DFT results

At the rev-vdW-DF2 level, the reaction RhO(chd)* → RhO* + chd* on Rh(100) (chd: 1,3-cyclohexadiene) shows a length of the breaking Rh-C bond in the transition state of 3.29 angstrom, a modulus of the imaginary harmonic frequency of the transition structure on a rigid slab of 84 1/cm, a net adsorbate charge at the transition state from Bader analysis of -0.66 e and a zero-point energy correction to the forward activation energy of -0.01 eV.